Simulation summary

Cd3ZnS4 (P-43m), neutral S vacancy by r²SCAN+rVV10 => vacancy-induced change in total magnetic moment 0.00 μ_B
Zr5Se2S4(131) slab (C2/m, No. 12) by r²SCAN => surface energy 0.6 J/m²
LaRh3 (P63/mmc), (0001) surface by the study of adsorption in HSE06 (starting from r²SCAN's structures) => HSE06 ΔE_ads(H) -0.834 eV
Hf2AsTe2 (R-3m, No. 166) by GGA-PBEsol => volume per atom 25 Å³/atom